DFT results

Within DFT-PBEsol, an As_N center in alpha-GaN (1/18 substitution) is found to have a unit-cell edge length a of 3.224 Å, a c of 5.263 Å, a ⟨dNN⟩ (dopant site, 4-fold coordination) of 2.264 Å and a change in average atomic volume of 4.259 %.